{"compound": "Ta-Mo compound Ta2Mo3", "space_group": "No. 139", "system": "vanadium substitutional on Mo (14-fold site), 1 in 15", "method": "DFT-r2SCAN", "density of states within about 0.4 eV of the Fermi level [states/eV per atom]": 0.622}
{"compound": "GaAl3N2As2", "space_group": "Pm", "system": "Si substituting for Al (site 1 of 3), 1 in 12", "method": "DFT-PBEsol", "density of states within about 0.4 eV of the Fermi level [states/eV per atom]": 0.093}
{"compound": "PdZnIn4", "space_group": "P4/mmm", "system": "Al substituting for In, 1 in 16", "method": "r²SCAN+SOC", "density of states within about 0.4 eV of the Fermi level [states/eV per atom]": 0.308}
{"compound": "Hf-Ag-Zn compound HfAgZn14", "space_group": "No. 38", "method": "optB88-vdW", "density of states within about 0.4 eV of the Fermi level [states/eV per atom]": 0.292}
{"compound": "Ca-Rh-Cu compound CaRhCu4", "space_group": "No. 216", "system": "neutral Ca monovacancy (V_Ca), 24-atom cell", "method": "vdW-DF3-opt1", "density of states within about 0.4 eV of the Fermi level [states/eV per atom]": 0.456}
{"compound": "La-Y-Ag-Al compound La2YAg6Al6", "space_group": "No. 69", "method": "r²SCAN+D3(BJ)-ATM", "density of states within about 0.4 eV of the Fermi level [states/eV per atom]": 0.501}
{"compound": "β-tungsten diphosphide", "system": "Ag substitutional on W (Ag_W), 25% Ag", "method": "DFT-PBEsol", "remark": "doubtful: the average over energy may be far from the value at the Fermi level itself, and can even change the other way", "density of states within about 0.4 eV of the Fermi level [states/eV per atom]": 0.288}
{"compound": "lanthanum palladium aluminum silicide La3PdAl3Si2", "space_group": "No. 157", "system": "neutral Al-on-Si antisite (Al_Si), 27-atom cell", "method": "HISS", "density of states within about 0.4 eV of the Fermi level [states/eV per atom]": 0.357}
{"compound": "Ca-La-Ni compound Ca3LaNi8", "space_group": "No. 160", "system": "neutral Ca monovacancy (V_Ca) (next to 4 Ca and 12 Ni), 36-atom cell", "method": "DFT-PBEsol", "density of states within about 0.4 eV of the Fermi level [states/eV per atom]": 0.804}
{"compound": "Ca-Pt-Al compound Ca2PtAl3", "space_group": "No. 194", "system": "neutral Pt monovacancy (V_Pt), 36-atom cell", "method": "SOGGA", "density of states within about 0.4 eV of the Fermi level [states/eV per atom]": 0.417}
{"compound": "Fe-Co-Ni compound Fe3CoNi4", "space_group": "No. 160", "system": "Cu substitutional on Ni (Cu_Ni) (site 3 of 4), 6.25% Cu", "method": "BEEF-vdW", "density of states within about 0.4 eV of the Fermi level [states/eV per atom]": 1.162, "spin polarisation near the Fermi level [%]": -42.08, "net spin moment of the cell [μB]": 45.07, "largest spin moment on one atom [μB]": 2.498}
{"compound": "Ta-Ir-Al compound Ta2IrAl3", "space_group": "No. 194", "method": "DFT-r2SCAN", "density of states within about 0.4 eV of the Fermi level [states/eV per atom]": 0.491}